DFT results

Calculations on ordered Sr1.5Ca1.5Ga2P4 [C2, No. 5] with SCAN+rVV10 yield an average electron effective mass of 0.42 m₀.
With optPBE-vdW, we obtain for ordered Sn0.8Ge0.2S0.2Se1.8 [Cm, No. 8] (remark: doubtful) an average electron effective mass of 0.39 m₀.
Calculations on ordered Sr1.5Ca0.5GeS4 [C2, No. 5] with PBEsol yield an average electron effective mass of 0.58 m₀.
Calculations on Cu2ZnSiS3Te [Cm, No. 8] with TM yield an average electron effective mass of 0.21 m₀.
With r2SCAN+rVV10+SOC, we obtain for K2Li2HfSe4 [C2/m, No. 12] (remark: doubtful) an average electron effective mass of 0.48 m₀.
With rSCAN, we obtain for ZnSnP2 [Fdd2, No. 43] an average electron effective mass of 0.10 m₀.
Calculations on Cs2Rb2RhO4 [Cm, No. 8] with PBEsol (remark: doubtful) yield an average electron effective mass of 5.68 m₀.
With r2SCAN+D3(BJ), we obtain for a sheet of BSe [R3m, No. 160] (2 layers) an average electron effective mass of 0.31 m₀.
With MGGAC, we obtain for RbCdInBr6 [P312, No. 149] an average electron effective mass of 0.81 m₀.
With vdW-DF2, we obtain for FrScSe2 [P6_3/mmc, No. 194] an average electron effective mass of 0.58 m₀.
Calculations on BaInAlTe4 [P4/nbm, No. 125] with PBEsol yield an average electron effective mass of 0.22 m₀.
Calculations on ordered Sc0.25In0.25Al0.5N [C2/m, No. 12] with r2SCAN+rVV10 yield an average electron effective mass of 0.60 m₀.
Calculations on Cs2MgBr2Cl2 [I4/mmm, No. 139] with r2SCAN yield an average electron effective mass of 0.40 m₀.
With LDA, we obtain for Cu2CrS4 [P-42m, No. 111] (remark: doubtful: the gap is so narrow that the bands may be inverted) an average electron effective mass of 1.87 m₀.
Calculations on RuOs2P12 [P-1, No. 2] with r2SCAN yield an average electron effective mass of 0.50 m₀.
With MGGAC, we obtain for Ir4BiAs3S4 [R3] an average electron effective mass of 0.66 m₀.
With r2SCAN, we obtain for Sc4Si3GeO14 [P1] an average electron effective mass of 2.71 m₀.
Calculations on Cs2HfBr4ClI [I4mm] with vdW-DF-cx (remark: doubtful) yield an average electron effective mass of 1.44 m₀.
With PBEsol, we obtain for Be2Mg4Te3Se2S [Cm] an average electron effective mass of 0.23 m₀.
Calculations on a sheet of PbSnTe2 [Amm2] (1 layer) with r2SCAN+rVV10 yield an average electron effective mass of 0.11 m₀.
With PBEsol, we obtain for ordered Mg0.2Zn0.5Hg0.3S0.6Se0.4 [C2, No. 5] an average electron effective mass of 0.11 m₀.
Calculations on Mg4CdHgSe6 [P1, No. 1] with HSE06 yield an average electron effective mass of 0.19 m₀.
Calculations on a sheet of MoSSe [R3m, No. 160] (1 layer) with HISS yield an average electron effective mass of 0.41 m₀.
Calculations on Cd4HgS4Se [Cm] with r2SCAN+rVV10 yield an average electron effective mass of 0.11 m₀.